First-principles data

Q: What does r²SCAN+U+rVV10 give for orthorhombic FeI₂Br in Imm2, No. 44?
A: The average Fe Bader charge is 1.24 e, the average I Bader charge is -0.37 e and the average Br Bader charge is -0.50 e.